Calculations on the etch step (*Si)2(*SiH)SiCl + Cl2(g) → (*Si)2SiCl2 + *SiHCl (Cl2 breaking the Si-Si dimer bond) on (2×1)-reconstructed Si(100) carrying one H on every dimer atom (1.18 nm² supercell) with rev-vdW-DF2//r²SCAN+rVV10 (remark: not checked against measurements) yield an adsorption energy before reaction (negative if bound) of -0.29 eV and a reaction energy (from the separated reactants to the product) of -3.13 eV.
Calculations on gas-phase negative ion formation via e⁻ + GaClBr2 → GaBr2 + Cl⁻ with PBE0-D3(BJ)//ωB97X-D3(BJ) (remark: not checked against measurements) yield a thermochemical threshold energy at 0 K of 0.46 eV.
With rev-vdW-DF2, we obtain for CH3CHCHC adsorbed on Si-terminated NbSi2(10-12) (remark: this method missed its lab check) a formation energy (against CH4(g) and H2(g)) of 3.06 eV.
Calculations on gas-phase negative ion formation via e⁻ + MoH2F3 → MoHF3 + H⁻ with B2GP-PLYP-D3(BJ)//ωB97X-D3(BJ) (remark: not checked against measurements) yield a thermochemical threshold energy at 0 K of 1.15 eV.
With harmonic transition-state theory on optB88-vdW//rev-vdW-DF2, we obtain for the reaction (CH3)2NNH2* → N(CH3)2* + NH2* on Hf/N-terminated HfN(100) (remark: the same calculation in rev-vdW-DF2 missed its lab check on barriers; the program warned about an electronic state) a log10 of the forward rate constant in s⁻¹ (200 °C) of 11.9, a log10 of the forward rate constant in s⁻¹ (300 °C) of 12.2, a log10 of the forward rate constant in s⁻¹ (400 °C) of 12.4, a log10 of the backward rate constant in s⁻¹ (300 °C, per site at unit coverages) of -14.1 and a log10 of the reaction probability per collision from the gas (300 °C) of 0.0.
With r²SCAN+rVV10, we obtain for rhenium cluster (n = 5) on a monolayer WSe2 support (most favorable adsorption geometry found, cluster unreacted with the surface) (remark: this method missed its lab check; rests on an intact structure that is metastable against reacting with the surface) a binding energy per atom against isolated adatoms (positive if bound) of 3.34 eV, an energy to detach one atom as an isolated adatom of 4.98 eV and an energy to split into adsorbed clusters of 3 and 2 atoms of 5.59 eV.
Calculations on Ru(PF3)5(g) + 15 HCHO(g) → Ru(s) + 15 CO(g) + 5 PH3(g) + 15 HF(g) with RPBE//rev-vdW-DF2 (remark: this method missed its lab check, putting depositions too far uphill) yield an electronic reaction energy of 11.91 eV, a reaction free energy with each gas at 1 bar (200 °C) of -3.03 eV, a reaction free energy with each gas at 1 bar (300 °C) of -5.80 eV and a reaction free energy with each gas at 1 bar (400 °C) of -8.57 eV.
Calculations on perovskite SrSnO3 ((110) film at -2% biaxial strain, space group Pnma, pseudocubic axes a ≤ b) with r²SCAN+rVV10 (remark: this method missed its lab check; r2SCAN+rVV10 missed a lab check of how strain shifts anatase's soft mode) yield a soft-mode frequency along a of 158 cm-1, a soft-mode frequency along b of 158 cm-1, a soft-mode frequency along c of 162 cm-1, a soft-mode share of the ionic permittivity along a of 0.12, a soft-mode share of the ionic permittivity along b of 0.12 and a soft-mode share of the ionic permittivity along c of 0.28.
With r²SCAN on r²SCAN+rVV10 geometries, we obtain for an unsupported (100) nanosheet comprising 6 cationic layers of orthorhombic Pca21-HfO2 (P ∥ c, 1 × (O → 2 F) per face, 25 Å² cell) (remark: not checked against measurements) a surface energy (mean of both faces, relative to the crystal and free HF and H2O at 0 K) of 0.0 J/m², an energy relative to the bulk monoclinic (P21/c) phase and free HF and H2O at 0 K of 59.7 meV per cation, an energy of the crystal that it was cut from relative to the bulk monoclinic (P21/c) phase of 61.7 meV per cation, an energy change from the bare film (per O replaced by 2 F, taking up HF and giving off H2O, negative if favorable) of -2.695 eV and a magnitude of the difference between its faces' vacuum levels of 0.00 eV.
With RPBE ΔSCF on r²SCAN+rVV10 geometries, we obtain for a C atom (bonded to 3 H and N; one of 2 alike) of intact adsorbed HNMe2 on pristine RuAl (110) facet (areal coverage of 1.00 per square nanometer) (remark: not checked against measurements) a core-level C 1s binding-energy shift (relative to C bonded to 3 H and N in gaseous HNMe2, after adding the adsorbate-free surface's work function) of -0.96 eV.
With RPBE//rev-vdW-DF2, we obtain for CH3C(CH2)CH3 adsorbed on Al/Co-terminated CoAl(110) (remark: the same calculation in rev-vdW-DF2 missed its lab check) an adsorption energy (negative if bound) of -0.08 eV and a formation energy (against CH4(g) and H2(g)) of 3.60 eV.
Calculations on the V_Ge defect in zinc-blende GeSi [F-43m] (an ordered alloy, charge -2, spin 1, about D2d symmetry, nucleus: Si with 4 Ge at 2.40 to 2.44 Å, 4.24 Å from the atom with the most spin, mean of 4 alike) with DD-PBE0 on HSE06 geometries (remark: a lower, rearranged state exists; the state is in doubt; the isotropic part lacks core polarization) yield an isotropic ²⁹Si hyperfine coupling a of -14.5 MHz and an axial ²⁹Si hyperfine coupling b (A∥ = a + 2b) of -2.30 MHz.
With harmonic transition-state theory on optB88-vdW//rev-vdW-DF2, we obtain for the dissociation of adsorbed PF2O into adsorbed PFO and F on Rh(111) (remark: the same calculation in rev-vdW-DF2 missed its lab check on barriers) a log10 of the forward rate constant in s⁻¹ (200 °C) of 0.2, a log10 of the forward rate constant in s⁻¹ (300 °C) of 2.4, a log10 of the forward rate constant in s⁻¹ (400 °C) of 3.9 and a log10 of the backward rate constant in s⁻¹ (300 °C, per site at unit coverages) of 7.0.
With ωB97M-V, we obtain for the gas-phase reaction MoH2Cp2 → MoCp2 + H2 (remark: spin-contaminated; a bond opens before this saddle, over an unknown barrier) a magnitude of the transition state's imaginary frequency of 454 cm-1, a shortest Mo-H distance in the transition state (breaking bond) of 2.581 Å, a longest Mo-H distance in the transition state (breaking bond) of 2.636 Å and a H-H distance in the transition state (forming bond) of 0.753 Å.
Calculations on the reactant complex of the gas-phase ligand exchange Si(CH3)3(N(CH3)2) + Zn(C2H5)2 → Si(CH2CH3)(CH3)2(N(CH3)2) + Zn(C2H5)(CH3) (singlet) with ωB97X-D3(BJ) yield a Zn-C distance (bond that the reaction forms) of 3.17 Å and a Zn-C Mayer bond order (bond that the reaction forms) of 0.04.
Calculations on gaseous TeOF4⁻ (doublet, anion of: tetrafluorooxotellurium) with ωB97X-D3(BJ) yield a Te-O distance of 1.764 Å, a Te-F distance (center to ligand) of 1.966 Å, a smallest F-Te-F angle of 88 degrees, a largest F-Te-F angle of 160 degrees and a F-Te-O angle of 100 degrees.
With HSE06, we obtain for O interstitial in amorphous In-Ga-O (In:Ga = 2:1) (at a site where it rests at charge 0 as a peroxide ion, with O bonded to In at 2.12 Å, In at 2.19 Å, and O bonded to In at 2.22 Å, In at 2.25 Å, In at 2.35 Å, Fermi level at the conduction band minimum, against ½O2) (remark: a learned potential made the glass; not checked against measurements, and a related check on crystals missed; a single hole may be bound too weakly; one site in one model) a formation energy (charge -1) of 0.82 eV.
With r²SCAN+rVV10, we obtain for the reaction O-SiMe2(NMe2)* + O3 → O-SiMe2(NMeCH2-OOOH)* (oxidant's insertion; following O-H* + SiMe2(NMe2)2 → O-SiMe2(NMe2)* + HNMe2; the grafted Si is bonded to one O of the surface) on OH-terminated α-cristobalite SiO2(101), 4.9 single SiOH/nm² (1.63 nm² supercell) (remark: not checked against measurements; a lower path may exist; one determinant describes ozone poorly; the surface has already gained unpaired spins) an activation barrier (from the adsorbed state) of 0.13 eV.
With rev-vdW-DF2, we obtain for BC on Ir(211) a shortest bond from adsorbate B to surface Ir of 2.04 Å, a shortest bond from adsorbate C to surface Ir of 1.97 Å and a B-C bond length within the adsorbate of 1.52 Å.
With r²SCAN, we obtain for a freestanding [100]-oriented nanowire, 0.47 nm in diameter, of Si2Ti [Fddd] (bulk lattice parameters ordered a < b < c, periodic unit Ti2Si4 with 6 atoms) (remark: partly reconstructed from the ideal cut; magnetic here, unlike the bulk, perhaps spuriously) a mean change in bond length on relaxing from the ideal cut of -0.9 % and a largest distance between nuclei across the wire of 4.0 Å.
Calculations on oxygen vacancy in 2:3:1 amorphous In-Ga-Zn oxide (In:Ga:Zn cation ratio) (S8 (174-atom structural model)) with HISS + transition-state theory with r²SCAN prefactors (remark: a learned potential made the glass; not checked against measurements; the highest saddle's energy is only estimated; corrected for the glass's own relaxation) yield a log10 of the defect's diffusivity in cm²/s (at 100 °C, Fermi level at the conduction band minimum, with trapping at charge 0) of -21.8, a log10 of the defect's diffusivity in cm²/s (at 200 °C, Fermi level at the conduction band minimum, with trapping at charge 0) of -17.4, a log10 of the defect's diffusivity in cm²/s (at 300 °C, Fermi level at the conduction band minimum, with trapping at charge 0) of -14.6 and a log10 of the defect's diffusivity in cm²/s (at 400 °C, Fermi level at the conduction band minimum, with trapping at charge 0) of -12.5.
With HSE06-D3(BJ)//r²SCAN+rVV10, we obtain for the reaction OH* + aniline → NHPh* + H2O on 4H-SiC(0001) with 1 ML of OH (one atop each surface Si) (surface cell area 0.98 nm²) (remark: r2SCAN+rVV10 missed its lab check on barriers; a higher saddle may lie on the way; an unconfirmed saddle; on the hexagonally stacked one of this polytype's two terraces) an activation barrier (from the adsorbed state) of 3.20 eV and a transition-state energy (relative to the separated reactants) of 2.56 eV.
With harmonic transition-state theory on optB88-vdW//rev-vdW-DF2, we obtain for H–I bond scission of HI* to H* + I* over Mo(321) (remark: the same calculation in rev-vdW-DF2 missed its lab check on barriers; the saddle is mainly another motion than the bond's breaking) a log10 of the forward rate constant in s⁻¹ (200 °C) of 11.2, a log10 of the forward rate constant in s⁻¹ (300 °C) of 11.3, a log10 of the forward rate constant in s⁻¹ (400 °C) of 11.5, a log10 of the backward rate constant in s⁻¹ (300 °C, per site at unit coverages) of -9.9 and a log10 of the reaction probability per collision from the gas (300 °C) of 0.0.
Calculations on an O atom (neighbours Ga at 1.93 Å (which has 4 O), Ga at 1.98 Å (5 O), Zn at 2.06 Å (4 O), In at 2.33 Å (6 O); 2.44 Å from the defect) at an O vacancy (charge 0; the missing O was bonded to 1 In, 1 Ga and 2 Zn; nearest metals Zn at 1.4 Å, Zn at 1.7 Å, In at 2.3 Å, Ga at 2.7 Å and Ga at 3.1 Å) in melt-quenched amorphous InGaZnO4 (quench rate 3 K/ps) with HSE06 on r²SCAN geometries (remark: such values missed their lab check; a learned potential made the glass; includes a lasting rearrangement of the glass) yield a quadrupole coupling C_Q of ¹⁷O of -3.55 MHz and a field-gradient asymmetry η of 0.55.